crystal  space group  case  theory  remark  result  experimental value
monoclinic InGa₃Al₂N₆  Cm  neutral Al on the Ga site (site 1 of 3), supercell size: 24 atoms, reference: pure elements  MACE-MPA-0 (machine-learned potential)  -  energy of formation -1.7 eV  -
hexagonal TaW₂Mo₂N₅  P-6m2  neutral Mo vacancy, supercell size: 40 atoms, reference: pure elements  DFT-PBE  -  energy of formation -0.7 eV  -
trigonal ordered Sn₀.₂₅Si₀.₇₅  P3  -  DFT (r2SCAN)  doubtful: it includes the strain energy of another functional's geometry  E_f 0.1 eV atom⁻¹  -
Hf2Te3S3  Pm  -  PBE+D3(BJ)  -  density of states within about 0.2 eV of the Fermi energy 0.210 states/eV per atom  -
monoclinic TiGeSi (0 0 1) surface  C2/c  6.5-Å-thick slab  DFT-PBE  -  mean nearest-neighbor separation 2.567 Å; geometric slab thickness excluding atomic radii 4.765 Å; min. internuclear distance 2.458 Å  -
Hf5ZrN6  C2/m  neutral Zr-on-Hf antisite (site 1 of 3), 36-atom cell  DFT-PBEsol  -  density of states within about 0.4 eV of the Fermi energy 0.291 states/eV per atom  -
Janus SnSSe  -  two-dimensional (2D) nanosheet, layer count 3  PBE+D3(BJ)  -  cleavage energy 0.4 J m-2  -
monoclinic ordered Sn₀.₂₅Ge₀.₇₅Te  Cm  neutral Te vacancy (site 1 of 3), supercell size: 24 atoms, reference: pure elements  DFT-PBEsol  -  energy of formation 1.9 eV  -
GdFe2Ge2  I4/mmm  (100) surface, 4.0 Å film  DFT-PBEsol  -  surface energy σ 1.7 J m-2  -
orthorhombic ordered In₀.₄Al₀.₆As (1 0 0) surface  Imm2  6.2-Å-thick slab  DFT (LDA)  -  electron affinity χ 4.9 eV  -
cubic Co₃Pt (1 1 1) surface  Pm-3m  6.2-Å-thick slab  DFT-PBEsol  -  E_vac − E_F 5.3 eV  -
ThSbTe  P4/nmm  (100) surface, 8.8 Å film  r2SCAN+SOC  -  ionization potential 4.4 eV  -
rhombohedral BiRuO₃ (11-20) surface  R3c  11.6-Å-thick slab  DFT (r2SCAN)  doubtful: it includes the strain energy of another functional's geometry  surface energy σ 1.1 J m-2  -
orthorhombic HfSnS₄ (1 1 0) surface  Imma  5.1-Å-thick slab  PET-MAD-S 1.6 (machine-learned potential)  -  surface energy σ 0.5 J m-2  -
2H-SnS₂  P-3m1  two-dimensional (2D) nanosheet, thickness 1 layer  DFT (LDA)  -  ionization potential 6.9 eV  SnS2 (P-3m1): ionisation energy 6.44 eV (single crystal, 300 K, slight surface contamination, possible band bending, XPS)
monoclinic ordered SnGe₀.₅Si₀.₅CN₄  Pm  -  PET-OMat-S+D3(BJ) (machine-learned potential)  -  max. Γ phonon freq. (computed cell) 1285 cm-1  -
Zn2GaIn3O8  R-3m  -  MACE-MPA-0+D3(BJ) (machine-learned potential)  -  C44 56.45 GPa; max. Γ phonon freq. (computed cell) 594.9 cm-1; Poisson's ratio ν_H in the Hill approximation 0.321; polycrystalline longitudinal elastic wave velocity v_l 5.940 km/s; transverse elastic wave velocity in the polycrystal 3.051 km/s; Debye temperature from elastic wave velocities 439.9 K  -
orthorhombic CaPtO₃  Cmcm  neutral O vacancy (4-fold site), supercell size: 30 atoms, reference: pure elements  DFT-PBE  -  energy of formation 2.7 eV  -
CuScAsCl  R3m  sheet, 2 layers  DFT (r2SCAN)  doubtful  E_vac − E_F 3.6 eV  -
monoclinic ordered GaP₀.₅As₀.₅  Cm  neutral interstitial H, 36-atom supercell under -0.75% (11-20) biaxial strain ({110} of the parent cubic lattice), pure-element chemical potentials  PBEsol+D3  doubtful: it includes the strain energy of another functional's geometry  energy of formation 1.7 eV  -
tetragonal TlAlF₄  P4/mmm  O dopant on a F site (1-fold site), O doping level: 12.5%  DFT-PBE  -  total magnetization of the cell 1 μB; maximum spin magnetic moment on a single atom 0.423 μB  -
monoclinic HfNbAl₆  C2/m  Sn dopant on an Al site (next to 8 Al, 3 Hf and 1 Nb), 1 in every 18 substituted  DFT-PBEsol  doubtful: it includes the strain energy of another functional's geometry  ΔE_sub 0.3 eV  -
MgGeN2  P3m1  neutral O interstitial, under +1.6% of biaxial strain in the (0001) plane (on the ordered crystal's own axes), 36-atom cell, from the pure elements  MACE-MPA-0 (machine-learned potential)  -  energy of formation 0.0 eV  -
rutile HfO2  P42/mnm  (001) surface, 9.6 Å film  HSE06@PBE  -  electron affinity χ 1.7 eV  HfO2 (phase not stated): electron affinity 2.7 eV